Simulation summary

| Crystal | Symmetry | Case | Theory | Remark | C 1s E$_B$(defective) − E$_B$(pristine) in the initial-state picture for an atom 2.6 Å from the defect centre [eV] | C 1s E$_B$(defective) − E$_B$(pristine) in the initial-state picture for an atom 2.7 Å from the defect centre [eV] | C 1s E$_B$(defective) − E$_B$(pristine) in the initial-state picture for an atom 2.8 Å from the defect centre [eV] | C 1s E$_B$(defective) − E$_B$(pristine) in the initial-state picture for an atom 3.0 Å from the defect centre [eV] | C 1s E$_B$(defective) − E$_B$(pristine) in the initial-state picture for an atom 3.4 Å from the defect centre [eV] | C 1s E$_B$(defective) − E$_B$(pristine) in the initial-state picture for an atom 3.8 Å from the defect centre [eV] |
|---|---|---|---|---|---|---|---|---|---|---|
| 4H-carborundum | P6$_3$mc | S$_\text{C}$–O$_\text{C}$ pair, 4H structure, net charge 0, on one carbon site having 4 silicon atoms 1.89 Å away and another having 4 between 1.88 and 1.90 Å away | r2SCAN | such values missed their lab check | -0.05 | -0.17 | 0.37 | 0.17 | -0.11 | 0.23 |